| Formula | Case | Theory | Remark | ETS relative to the gas-phase reactant [eV] |
|---|---|---|---|---|
| dissociation of adsorbed CH3CH2OH into adsorbed CH3CH2O and H on C2H5-precovered Ru(0001) (4.9 C2H5 per nm²) | 1.02 nm² cell | rev-vdW-DF2 | this method missed its lab check on clean surfaces' barriers; the layer has a lower arrangement that the search missed; the layer rearranges into a lower form than its reference; the search may have missed a lower arrangement of the layer; any barrier to entering the layer is left out | -0.17 |
| reaction Rh(C2H4)2(acac)* → Rh(CH3C(O)CHC(CH2)O)(C2H4)2* + H* on Rh(211) precovered with 7.3 CO per nm² | 1.78 nm² cell, acac: acetylacetonate | RPBE//rev-vdW-DF2 | - | 3.23 |
| elementary step CH3OH* → CH3O* + H* on Mo(321) precovered with 2.4 cyclopentadienyl groups per nm² | 1.67 nm² cell | rev-vdW-DF2 | this method missed its lab check on clean surfaces' barriers; the layer has a lower arrangement that the search missed; any barrier to entering the layer is left out | -0.39 |